Simulation summary

Task: estimate the r²SCAN+rVV10 result for tetragonal AgAuGa2Te4 (silver gold gallium telluride) (I-4).
Answer: splitting of the top two valence bands 0.08 eV

Q: What does r²SCAN+rVV10 give for monoclinic La4SnPTe2 (P2/m)?
A: The 5d-projected local density of states at the Fermi level per eV per lanthanum atom is 0.48, the 4f-projected local density of states at the Fermi level per eV per lanthanum atom is 0.067, the 5s-projected local density of states at the Fermi level per eV per tin atom is 0.002, the 5p-projected local density of states at the Fermi level per eV per tin atom is 0.15, the 3p-projected local density of states at the Fermi level per eV per phosphorus atom is 0.045 and the 5s-projected local density of states at the Fermi level per eV per tellurium atom is 0.002.

Q: What does r²SCAN+rVV10 give for CuIn2PSe2 (I-4m2)?
A: The average electron effective mass is 0.04 m0.

Q: What does DFT-r2SCAN give for orthorhombic Sc2CrB6 (scandium chromium boride) (Pbam)?
A: The volume-normalised absorption cross-section of a small spherical particle in water over 400–700 nm is 13 μm²/μm³ and the volume-normalised absorption cross-section of a small spherical particle in water over 700–1350 nm is 5.4 μm²/μm³.

Q: What does r²SCAN+rVV10 give for monoclinic Sn6As2TeS3 (C2/m)?
A: The average Bader volume of Sn is 22.6 Å³, the average Bader volume of As is 26.7 Å³, the average Bader volume of Te is 35.6 Å³ and the average Bader volume of S is 25.6 Å³.

Task: estimate the r²SCAN+rVV10 result for rhombohedral HfP2S6 (R3).
Answer: hole eff. mass (ab plane) 1.2 m0 and hole mass parallel to the c-axis 7.9 m0

Q: What does DFT-r2SCAN give for LaPd2SnP (P4/nmm)?
A: The electronic density of states at the Fermi level N(E_F) is 0.38 per eV per atom.

Q: What does DFT-r2SCAN give for orthorhombic Sc4InSbO (Cmcm)?
A: The electronic density of states at the Fermi level N(E_F) is 0.53 per eV per atom.

Task: estimate the DFT-r2SCAN result for ErMn2 (P63/mmc).
Answer: ε_1 at 633 nm -1.6 and imaginary part of the dielectric constant at a wavelength of 633 nm 17

Task: estimate the DFT-r2SCAN result for tetragonal Ga-Al compound GaAl8 (I4/mmm).
Answer: computed E_gap 0.00 eV

Q: What does r²SCAN shifted to the HSE06 gap give for Ba3NF3 (P21/m)?
A: The computed blueshift of the absorption onset from the bandgap is 0.36 eV, the direct-transition absorption onset at α = 10 × 10⁴ cm⁻¹ is 3.08 eV, the absorption coefficient at 589 nm from direct transitions is 0.00 per μm and the ideal solar cell efficiency η (thickness L = 0.5 μm, direct absorption) is 8.0 %.

Task: estimate the DFT-r2SCAN result for orthorhombic MnZnB (manganese zinc boride) (Cmcm).
Answer: nearest-neighbour spacing d(B–B) 1.77 angstrom, minimum manganese–boron bond distance d_min 2.21 angstrom and minimum zinc–boron bond distance d_min 2.29 angstrom